First-principles data

rhombohedral LiCuNiF6 in R-3, rhombohedral was studied in r²SCAN+rVV10, where its formation energy equals -2.2 eV per atom.

monoclinic Sc4NiAs in P2_1/m, monoclinic was studied in r2SCAN meta-GGA, where its formation energy equals -0.7 eV per atom.

monoclinic TiV2Ni7 in C2/m, monoclinic was studied in r2SCAN meta-GGA, where its formation energy equals -0.3 eV per atom.

Within DFT (PBE), LaF3 in Fm-3m is found to have a formation energy of -4.0 eV per atom. Measurements on LaF3 (P-3c1) find a formation enthalpy of -421 kcal/mol (298 K).

Within DFT (PBEsol), rhombohedral Ti3Fe2Co2Sn in R-3m, rhombohedral is found to have a formation energy of -0.4 eV per atom.

monoclinic Sr2CmTaO6 in P2_1/c, monoclinic was studied in r2SCAN meta-GGA, where its formation energy equals -3.3 eV per atom.

Within r²SCAN+U, orthorhombic FeOBr in Pca2_1, orthorhombic is found to have a formation energy of -1.2 eV per atom.

rhombohedral ScCr2VO6 in R3, rhombohedral was studied in r²SCAN+rVV10, where its formation energy equals -2.9 eV per atom.

tetragonal Fe2Co4NiCu in I4/mmm, tetragonal was studied in r2SCAN meta-GGA, where its formation energy equals 0.0 eV per atom.

orthorhombic LiYSiO4 in Fdd2, orthorhombic was studied in r2SCAN meta-GGA, where its formation energy equals -3.2 eV per atom.

Within DFT (PBE), monoclinic BaS2O7 in P2_1/m, monoclinic is found to have a formation energy of -1.8 eV per atom.

Within r²SCAN+rVV10, monoclinic Cs2MoO2S2 in C2/c, monoclinic is found to have a formation energy of -1.8 eV per atom.

Within r2SCAN meta-GGA, cubic MnNiRuSi in F-43m, cubic is found to have a formation energy of -0.5 eV per atom.

orthorhombic CsFeO2 in P2_12_12_1, orthorhombic was studied in r²SCAN+U, where its formation energy equals -1.8 eV per atom.

cubic LuTaN2 in Fm-3m, cubic was studied in r2SCAN meta-GGA, where its formation energy equals -0.6 eV per atom.

MnGeF6 in Fm-3m was studied in r²SCAN+U+rVV10, where its formation energy equals -2.8 eV per atom.

Within r²SCAN+rVV10, orthorhombic CoSbSe2S in Pnma, orthorhombic is found to have a formation energy of -0.3 eV per atom.

Within r2SCAN meta-GGA, hexagonal YbC6 in P6_3/mmc, hexagonal is found to have a formation energy of -0.1 eV per atom.

cubic Hg3Te2I2 in I2_13, cubic was studied in r2SCAN meta-GGA, where its formation energy equals -0.3 eV per atom.

Within r2SCAN meta-GGA, Mn4FeGeSb2 in C2221 is found to have a formation energy of 0.0 eV per atom.

tetragonal ZrGeTe in P4/nmm, tetragonal was studied in DFT (PBEsol), where its formation energy equals -0.9 eV per atom.

GeNF in Iba2 was studied in r²SCAN+rVV10, where its formation energy equals -1.2 eV per atom.

Within DFT (PBE), orthorhombic Ir4ZnB3 in Pmmm, orthorhombic is found to have a formation energy of -0.3 eV per atom.

Gd2Ir11B4 in C2/m was studied in r2SCAN meta-GGA, where its formation energy equals -0.4 eV per atom.

tetragonal Na2MnF5 in P4/mmm, tetragonal was studied in r²SCAN+U, where its formation energy equals -2.8 eV per atom.

Within r²SCAN+rVV10, monoclinic K2Ti6O12S in C2/m, monoclinic is found to have a formation energy of -3.1 eV per atom.

Within DFT (PBE), trigonal HfNb3C2Te4 in P-3m1, trigonal is found to have a formation energy of -0.6 eV per atom.

rhombohedral SrCaPb in R-3m, rhombohedral was studied in r2SCAN meta-GGA, where its formation energy equals -0.7 eV per atom.

hexagonal ordered Zr0.5Ti0.5Cr2 in P6_3mc, hexagonal was studied in r2SCAN meta-GGA, where its formation energy equals 0.2 eV per atom.

monoclinic YBi3O4S2 in Cm, monoclinic was studied in rev-vdW-DF2, where its formation energy equals -1.6 eV per atom.

TiSi2-type RuAl2 was studied in r2SCAN meta-GGA, where its formation energy equals -0.8 eV per atom.

Pd2AuZn in P4/mmm was studied in r2SCAN meta-GGA, where its formation energy equals -0.4 eV per atom.